r²SCAN+rVV10 run on LaOBr(001) covered by tetragonal GeO2(100) finished: separation work = 0.207 J m-2, smallest cross-interface atomic separation = 3.14 angstrom, interfacial dipole shift = 0.191 eV